Simulation summary

Compound  Symmetry  System  Method  Remark  Result
CaV₃O₈  P2₁/m, monoclinic  -  SevenNet-0 (machine-learned potential)  -  volume 13.1 Å³ per atom
MnAgCuAl  F-43m, cubic  -  DFT (PBEsol)  -  density of states within about 0.2 eV of the Fermi level 0.341 states/eV per atom; mean Fermi velocity 7.671 10⁵ m/s; spin polarisation near the Fermi level -7.69 %; largest spin moment on one atom 3.529 μB; magnetocrystalline anisotropy (positive for an easy axis) 0.000 meV/atom; magnetocrystalline anisotropy per volume (positive for an easy axis) 0.000 MJ/m³
LuYAsSb  R3m, rhombohedral  at the lattice parameters of LaYAsSb  DFT (r2SCAN)  -  mean distance to the nearest neighbour 3.055 Å; mean distance from the Lu site to its 6 nearest neighbours 3.076 Å
Ba₃ZrTi₂O₉  Pmm2, orthorhombic  ε_biax = +2% in the (010) plane  DFT (PBEsol)  doubtful  hole mass (harmonic mean over directions) 1.347 m_e